DFT results

Calculations on CoRuScSi2 [I-4m2] with r2SCAN yield an absorption of a small sphere in water (400 to 700 nm) of 17 μm²/μm³ and an absorption of a small sphere in water (700 to 1350 nm) of 6.5 μm²/μm³.

With HSE06, we obtain for AuF6Zn [P21/c] a sizes of the largest moments within atomic spheres (Au) of 0.43 μB and a sizes of the largest moments within atomic spheres (F) of 0.18 μB.

Calculations on CrRh6Sc [P4/mmm] with r2SCAN yield a mean Bader basin volume (Sc) of 9.1 Å³, a mean Bader basin volume (Cr) of 9.7 Å³ and a mean Bader basin volume (Rh) of 15.8 Å³.

With r²SCAN+rVV10, we obtain for Ag2CuSe4Sn [I-4] (remark: metallic, and in good metals electrons carry most of the heat) a bulk over shear modulus of 5.00, a longitudinal sound speed of 3.58 km/s, a transverse sound speed of 1.42 km/s, a mean sound speed of 1.61 km/s, a Debye temperature of 164 K and a minimum lattice thermal conductivity of 0.42 W/(m K).

Calculations on C34H18O20Sr5 [P-1] with r²SCAN+rVV10 yield a volume of 10.9 Å³ per atom.

Calculations on AlI3O9 [P63] with r²SCAN + spin-orbit coupling yield a r2SCAN gap with the coupling of 3.91 eV.

With r2SCAN, we obtain for BCa2Ge2Ir2 [C2/m] an electrons per atom (filled shells, B 2p) of 2.6 and a band centre from the Fermi level (filled shells, B 2p) of -3.81 eV.

With r2SCAN, we obtain for P2TiW [Imm2] a reflectance (450 nm) of 47 %, a reflectance (550 nm) of 51 %, a reflectance (633 nm) of 51 % and a reflectance (650 nm) of 51 %.

With r2SCAN, we obtain for CaRh2Sn2 [P4/nmm] a colour CIELAB (L*) of 79, a colour CIELAB (a*) of 0.00, a colour CIELAB (b*) of 9 and a colour CIELAB (C*) of 9.

Calculations on Fe2La4Sn5 [P-1] with r2SCAN yield a sizes of spin moments (with spin-orbit coupling, Fe) of 2.74 μB.

With r2SCAN, we obtain for Ba2LaPt4Sn3 [P-4m2] a permittivity at 633 nm (ε1) of -4.3 and a permittivity at 633 nm (ε2) of 12.

With r2SCAN, we obtain for AgRhSc2 [P4/mmm] a resistivity times mean free path along worst axis of 13.6 ×10⁻¹⁶ Ω m².